{"compound": "Mo self-diffusion along the Σ3 (112)[1-10] symmetric tilt grain boundary in bcc Mo", "method": "RPBE", "remark": "the same calculation in r2SCAN missed its lab check; may depend on the cell's width", "minimum activation energy over directions, referenced to bulk diffusion [eV]": -0.49}